Simulation summary

We ran vdW-DF-C09 on a chlorine substitutional on selenium (site 2 of 6) in trigonal NbTaSSe$_{3}$ (P3m1) (substituted fraction x = 1/18) (remark: doubtful: it includes the strain energy of another functional's geometry) and found that its ΔE$_{sub}$ is -1.32 eV.

We ran PBEsol on Br substituting for Te in InTe (I4/mcm) (1 in 16) (remark: doubtful) and found that its ΔE$_{sub}$ is -0.15 eV.

We ran LDA on Sb substituting for Ge (4-fold site) in GeSi2N4 (R3m) (1 in 4) and found that its ΔE$_{sub}$ is 3.98 eV.

When a chlorine substitutional on oxygen (site 3 of 3) in orthorhombic Ta$_{2}$O$_{5}$ (Cmmm) (substituted fraction x = 1/20) is calculated with PBE, the ΔE$_{sub}$ is 3.47 eV.

We ran MACE-MPA-0 (machine-learned potential) on a lead substitutional on zirconium in hexagonal ZrSe (P6$_{3}$/mmc) (substituted fraction x = 1/18) and found that its ΔE$_{sub}$ is 3.09 eV.

When a silicon substitutional on indium (site 1 of 5) in triclinic AlIn$_{5}$Sb$_{6}$ (P1) (substituted fraction x = 1/10) is calculated with vdW-DF2 (remark: doubtful: it includes the strain energy of another functional's geometry), the ΔE$_{sub}$ is 1.08 eV.

When a gallium substitutional on germanium in trigonal GeSi$_{2}$C$_{2}$Sn (P3m1) (substituted fraction x = 1/4) is calculated with LDA (remark: doubtful: it includes the strain energy of another functional's geometry), the ΔE$_{sub}$ is -0.08 eV.

When Pb substituting for Ga in CdInGaSe4 (I-4) (1 in 5) is calculated with r2SCAN (remark: doubtful: it includes the strain energy of another functional's geometry), the ΔE$_{sub}$ is 1.57 eV.

We ran r2SCAN on a phosphorus dopant on a tellurium site (next to 3 Bi) in GeBiSbTe4 (R3m, no. 160) (substitution level 1/16) (remark: doubtful: it includes the strain energy of another functional's geometry) and found that its ΔE$_{sub}$ is 1.18 eV.

We ran LDA on a vanadium substitutional on titanium (next to 4 C and 2 N) in cubic Ti$_{4}$C$_{3}$N (Pm$\bar{3}$m) (substituted fraction x = 1/16) (remark: doubtful: it includes the strain energy of another functional's geometry) and found that its ΔE$_{sub}$ is 1.19 eV.

We ran PBE on a lithium substitutional on mercury in cinnabar-type HgTe (substituted fraction x = 1/12) and found that its ΔE$_{sub}$ is -0.75 eV.

We ran PBE on a bismuth substitutional on magnesium in trigonal Cu$_{3}$MgS$_{2}$Se$_{2}$ (P3m1) (substituted fraction x = 1/4) (remark: doubtful: it includes the strain energy of another functional's geometry) and found that its ΔE$_{sub}$ is 2.23 eV.

We ran LDA on an indium substitutional on gallium (site 1 of 2) in trigonal AlGaN$_{2}$ (P3m1) (substituted fraction x = 1/8) (remark: doubtful: it includes the strain energy of another functional's geometry) and found that its ΔE$_{sub}$ is 1.91 eV.

We ran PBE on an aluminum substitutional on silicon (site 2 of 3) in monoclinic Ge$_{11}$Si$_{3}$ (Cm) (substituted fraction x = 1/9) (remark: doubtful) and found that its ΔE$_{sub}$ is 0.14 eV.

We ran LDA on Br substituting for Se (site 4 of 5) in Zr2Sn2S3Se5 (P1) (1 in 10) (remark: doubtful: it includes the strain energy of another functional's geometry) and found that its ΔE$_{sub}$ is -0.69 eV.

When Si substituting for Al in AlB2P3 (P3m1) (1 in 4) is calculated with rSCAN (remark: doubtful: it includes the strain energy of another functional's geometry), the ΔE$_{sub}$ is 1.01 eV.

We ran LAK on Fe substituting for Co in YCo2Ge2 (I4/mmm) (1 in 10) (remark: doubtful: it includes the strain energy of another functional's geometry) and found that its ΔE$_{sub}$ is 0.81 eV.

We ran r2SCAN on a phosphorus substitutional on selenium in hexagonal Mo$_{3}$KSe$_{3}$ (P6$_{3}$/m) (substituted fraction x = 1/12) (remark: doubtful) and found that its ΔE$_{sub}$ is 0.71 eV.

When a cobalt substitutional on platinum in tetragonal NiPtSi$_{2}$ (P4mm) (substituted fraction x = 1/8) is calculated with PET-OMat-S (machine-learned potential), the ΔE$_{sub}$ is 0.08 eV.

We ran LDA on a manganese substitutional on magnesium (site 1 of 2) in monoclinic ZnMgO$_{2}$ (Cm) (substituted fraction x = 1/9) (remark: doubtful: it includes the strain energy of another functional's geometry) and found that its ΔE$_{sub}$ is 2.60 eV.

When Ge substituting for Sb (site 2 of 6) in In2GaSb3 (Pm) (1 in 12) is calculated with LAK (remark: doubtful: it includes the strain energy of another functional's geometry), the ΔE$_{sub}$ is 0.96 eV.

When a gallium substitutional on magnesium in cubic SnMg$_{4}$SiO$_{8}$ (F$\bar{4}$3m) (substituted fraction x = 1/8) is calculated with r2SCAN, the ΔE$_{sub}$ is 4.28 eV.

When a mercury substitutional on gallium (next to 3 As and 1 Sb) in CuPt-ordered Ga$_{2}$AsSb (substituted fraction x = 1/14) is calculated with PBEsol, the ΔE$_{sub}$ is 0.74 eV.

When a hafnium substitutional on zirconium (8-fold site) in tetragonal TiZr$_{3}$O$_{8}$ (I$\bar{4}$2m) (substituted fraction x = 1/12) is calculated with PET-OMat-S (machine-learned potential), the ΔE$_{sub}$ is -0.28 eV.

We ran rSCAN on Sb substituting for Sn in AgSnSe2 (R-3m) (1 in 7) (remark: doubtful: it includes the strain energy of another functional's geometry) and found that its ΔE$_{sub}$ is 0.50 eV.

We ran PBE on Ge substituting for Al (site 2 of 3) in Be2Al3GaO8 (Pm) (1 in 9) and found that its ΔE$_{sub}$ is 5.55 eV.

We ran LDA on an aluminum substitutional on lead in cubic NbPbO$_{3}$ (Pm$\bar{3}$m) (substituted fraction x = 1/8) (remark: doubtful: it includes the strain energy of another functional's geometry) and found that its ΔE$_{sub}$ is 0.25 eV.

When Au substituting for Pt in fluorite-type PtGa2 (Fm-3m) (1 in 8) is calculated with r2SCAN (remark: doubtful), the ΔE$_{sub}$ is 1.12 eV.

We ran PBE on a zirconium substitutional on scandium (site 2 of 2) in rhombohedral Al$_{2}$Sc$_{2}$YN$_{5}$ (R3m) (substituted fraction x = 1/8) (remark: doubtful) and found that its ΔE$_{sub}$ is -0.28 eV.

We ran r2SCAN on an iodine substitutional on sulfur (4-fold site) in tetragonal Cu$_{4}$KS$_{3}$ (P4/mmm) (substituted fraction x = 1/12) and found that its ΔE$_{sub}$ is 0.15 eV.

We ran r2SCAN+rVV10 on an antimony substitutional on hafnium in monoclinic ZrHfS$_{4}$ (P2/m) (substituted fraction x = 1/4) (remark: doubtful: it includes the strain energy of another functional's geometry) and found that its ΔE$_{sub}$ is 5.29 eV.

We ran PBE on a cesium substitutional on potassium in cubic TiNaKF$_{6}$ (F$\bar{4}$3m) (substituted fraction x = 1/4) and found that its ΔE$_{sub}$ is 0.09 eV.